First-principles data

formula; symmetry; method; lowest optical-branch frequency at the BZ center (negative for an imaginary mode) [cm⁻¹]
Ba2InNbO6; P4/mmm; PET-OMat-S (machine-learned potential); -219.8
In4Te2SeS; Cm; PET-OMAD-S (machine-learned potential); -34.86